DFT results

Crystal  Space group  Theory  Shortest Sb–X distance (X in the first shell) [Å]  d_max from Sb to its first coordination shell [Å]
SbAlCl6  C2/m  HSE06+D3  2.317  2.317